DFT results

1. MgZnO₂ (Pmc2₁) with 6.25% Cl substitution for O (2.6×10²¹ cm⁻³), ordered alloy, periodic array of neutral dopants, site beside 2 Mg and 2 Zn, at the undoped r2SCAN lattice, site symmetry m, no spin-orbit coupling: LAK on r2SCAN geometries (remark: not checked against measurements; another form is close in energy, and other methods may prefer it) electron–dopant coupling strength (RMS matrix element × cell volume, Δk = 0.96 Å⁻¹, 1.88 eV from the CB edge) 26 eV Å³
2. InSb (F-43m) with Sn on 6.25% of the In sites (9.0×10²⁰ cm⁻³), periodic array of neutral dopants, at the undoped r2SCAN+rVV10 lattice, no spin-orbit coupling: r²SCAN (remark: not checked against measurements) electron–dopant coupling strength (RMS matrix element × cell volume, Δk = 0.96 Å⁻¹, 0.72 eV from the CB edge) 94 eV Å³